Calculated properties

OH-functionalized silicon (111) with a single Si-OH bond at each outermost atom, etch step (*Si)3Si(OH) + HCl(g) → (*Si)3SiCl + H2O(g) (HCl replacing OH), 1.15 nm² surface cell
functional: transition-state theory on RPBE//r2SCAN+rVV10
remark: r2SCAN+rVV10 missed its lab check on barriers; a higher saddle may lie on the way; a lower path may exist; the saddle covers only a later part of the step
log10 of the reaction rate per free site in s⁻¹ from the gas phase at 1 Torr and 25 °C: -13.9
log10 of the reaction rate per free site in s⁻¹ from the gas phase at 1 Torr and 250 °C: -7.2
log10 of the reaction rate per free site in s⁻¹ from the gas phase at 1 Torr and 600 °C: -3.5